tetragonal Hg₂PbS₂Se in I-4m2, no. 119 / rSCAN (remark: doubtful: it includes the strain energy of another functional's geometry) / heat of formation -0.31 eV/atom
tetragonal ordered Cs₀.₅Rb₀.₅PbCl₃ in P4/mmm, no. 123 / PET-OMat-S+D3(BJ) (machine-learned potential) / heat of formation -1.75 eV/atom
NbW in I41/amd / PET-OMAD-S (machine-learned potential) / heat of formation -0.02 eV/atom
orthorhombic Ga₂PN in Ima2, no. 46, Ima2 atomic arrangement / LDA / heat of formation -0.41 eV/atom
monoclinic MoW₂GeSi₅ in Cm, no. 8 / PET-OMat-S (machine-learned potential) / heat of formation -0.30 eV/atom
monoclinic SnPtS₄ in P2/m, no. 10 / PBE (remark: doubtful: it includes the strain energy of another functional's geometry) / heat of formation -0.37 eV/atom
trigonal Ga₅AlP₅Sb in P3m1, no. 156 / vdW-DF (remark: doubtful: it includes the strain energy of another functional's geometry) / heat of formation -0.34 eV/atom
rhombohedral PbZnTe₂ in R-3m, no. 166 / PBE / heat of formation -0.35 eV/atom
monoclinic ordered NiSi₀.₂₅Ge₀.₇₅ in Pm, no. 6 / SevenNet-l3i5 (machine-learned potential) / heat of formation -0.36 eV/atom
hexagonal TiMo₃N₄ in P-6m2, no. 187 / revPBE (remark: doubtful: it includes the strain energy of another functional's geometry) / heat of formation -0.51 eV/atom
HoOs2Sn2 in I4/mmm / MACE-MPA-0 (machine-learned potential) / heat of formation 0.03 eV/atom
AgCu2Sn in R-3m / PBEsol / heat of formation 0.08 eV/atom
trigonal ordered Sn₀.₀₆₂₅Ge₀.₉₃₇₅ in P3m1, no. 156 / r2SCAN / heat of formation 0.04 eV/atom
monoclinic ordered TiSi₀.₅Ge₀.₅ in P2/m, no. 10 / PET-OMAD-S (machine-learned potential) / heat of formation -0.58 eV/atom
ScTaInAs in Pmmn / PET-OMAD-S (machine-learned potential) / heat of formation -0.33 eV/atom
orthorhombic HfNb₃N₄ in Pmm2, no. 25 / PET-MAD-S 1.6 (machine-learned potential) / heat of formation -1.50 eV/atom
orthorhombic NbNiV₂Si₄ in Pmm2, no. 25 / PBEsol / heat of formation -0.41 eV/atom
tetragonal ordered Ba₀.₅Ca₀.₅HfO₃ in P4/mmm, no. 123 / PBEsol / heat of formation -3.42 eV/atom
trigonal Be₃ZnSe₄ in P3m1, no. 156 / PET-OMAD-S (machine-learned potential) / heat of formation -0.74 eV/atom
CsSrClI2 in P4/mmm / MACE-MPA-0 (machine-learned potential) / heat of formation -2.00 eV/atom
Tl2YAuCl6 in Fm-3m / PBEsol (remark: doubtful: it includes the strain energy of another functional's geometry) / heat of formation -1.24 eV/atom
trigonal ZnPbPAs in P3m1, no. 156 / PET-OMAD-S (machine-learned potential) / heat of formation 0.07 eV/atom
tetragonal KNa₂SbCl₆ in P4/m, no. 83 / r2SCAN+rVV10 (remark: doubtful: it includes the strain energy of another functional's geometry) / heat of formation -1.54 eV/atom
orthorhombic LiYInP₂ in Pmmm, no. 47 / PET-OMAD-S (machine-learned potential) / heat of formation -0.70 eV/atom
tetragonal AgCrTaO₄ in P4₃22, no. 95 / PBE+U / heat of formation -2.19 eV/atom
cubic Pb₂YNbO₆ in Fm-3m, no. 225 / PBE / heat of formation -2.21 eV/atom
tetragonal CaSnO₂ in P4mm, no. 99 / PBE+D3(BJ) / heat of formation -2.06 eV/atom
trigonal PbSi₂C₃ in P3m1, no. 156 / PBEsol / heat of formation 0.53 eV/atom
monoclinic ordered GeS₀.₂₅Se₀.₇₅ in Cc, no. 9 / r2SCAN (remark: doubtful: it includes the strain energy of another functional's geometry) / heat of formation -0.22 eV/atom
tetragonal ordered CdS₀.₅Se₀.₅ in P-4m2, no. 115 / LDA / heat of formation -0.59 eV/atom
Zr7NbC4 in R3m / PBE / heat of formation -0.69 eV/atom
cubic CuPt in Pm-3m, no. 221 / rSCAN (remark: doubtful: it includes the strain energy of another functional's geometry) / heat of formation -0.12 eV/atom